DFT results

Within HSE06, CsBH2F2 in Imm2, no. 44 is found to have a unit-cell edge length a of 5.000 Å, a lattice constant b of 5.714 Å, a cell parameter along the c axis of 7.581 Å, a calculated density of 2.818 g/cm3 and a ⟨d_NN⟩ of 1.614 Å.